DFT results

## free-standing HfO2 slab (parent phase: polar orthorhombic Pca21, orientation: (010), cation layers: 6), bulk P along [001], H2O surface density of 4 per 26 Å² on each of the two faces
HSE06 on r²SCAN+rVV10 geometries results
remark: the same calculation in r2SCAN+rVV10 missed its lab check; the bare film is only metastable
E_ads per H2O on the clean slab (negative if exothermic): -1.070 eV

## vacuum-separated ZrO2 (100) slab containing 6 cation planes and constructed from the antipolar orthorhombic structure (space group Pbca), Miller indices referred to a 10.1 × 5.3 × 5.1 Å cell, 1 HF adsorbed per 27 Å² surface cell on each side
LDA on r²SCAN+rVV10 geometries results
remark: not checked against measurements; the bare film is only metastable
E_ads per HF on the clean slab (negative if exothermic): -2.486 eV

## a free-standing (100) film of 6 cation layers cut from polar orthorhombic (Pca21) Hf0.5Zr0.5O2, polar axis c, Hf and Zr in alternate planes, with 1 H2O taken up on each face per 26 Å² cell
HSE06 on r²SCAN+rVV10 geometries results
remark: the same calculation in r2SCAN+rVV10 missed its lab check; the bare film is only metastable
E_ads per H2O on the clean slab (negative if exothermic): -1.685 eV